BiInAu3 (P3m1) by HSEsol → computed band gap 0.00 eV
TaNiF6 (I4/mmm) by HSEsol → magnetic moment 0.12 μB per atom